DFT results

compound	case	theory	vacuum work function [eV]
B2 PdAl	(1 0 0) surface plane, terminated by half a plane of Pd, with Al beneath	r²SCAN	4.5